Computed values

revPBE+D3 run on MoCeO4Cl (Pc) finished: magnetic moment = 0.1 μB per atom